With r2SCAN+rVV10, we obtain for W3O5(PO4)2 (P2_1/c, #14) a plasma frequency anisotropy ω_p,max/ω_p,mid of 1.3.